First-principles data

DFT-HSE06 run on Pb3SnO (Pm-3m) finished: calculated band gap = 0.00 eV
PBEsol+U run on Sr2TiZrO6 (No. 12) finished: calculated band gap = 2.88 eV
BEEF-vdW run on TiPtSSe3 (No. 6), +1.5% biaxial strain in the (100) plane finished: calculated band gap = 0.32 eV
evGW0@PBEsol run on CuBC4N4 (P-43m), -4.5% uniaxial strain along [001], other dimensions held finished: calculated band gap = 5.74 eV
DFT-HSE06 run on HfTiRuPtSb2 (No. 9), +0.8% uniaxial strain along [010] finished: calculated band gap = 1.53 eV
DFT-r2SCAN run on Co2NiGa (No. 216) finished: calculated band gap = 0.00 eV
DFT-PBEsol run on Pb2Sn4Te3Se3 (No. 12) (remark: doubtful: it relaxed to a cell whose proportions differ from the given one's by over 8%) finished: calculated band gap = 0.00 eV
DFT-HSE06 run on Rb2HgSe2 (No. 139), on the lattice of K2HgSe2 finished: calculated band gap = 2.53 eV
DFT-HSE06 run on Sr2PtZnN (No. 123), on the lattice of Sr2NiZnN finished: calculated band gap = 0.00 eV
DFT-r2SCAN run on TaTi3Mo4 (Pmmm) finished: calculated band gap = 0.00 eV
DFT (LDA) run on LaTi2PdRh (No. 107) finished: calculated band gap = 0.00 eV
AM05+SOC run on L12 TiCo3 (Pm-3m), +1.5% biaxial strain in the (001) plane finished: calculated band gap = 0.00 eV